We ran r2SCAN+rVV10 on a film of rutile IrO2(110) on β-WP2(010) and found that its ideal work of separation is 2.10 J/m², its minimum atom–atom distance between film and substrate is 1.59 angstrom and its contact potential difference is 1.11 eV.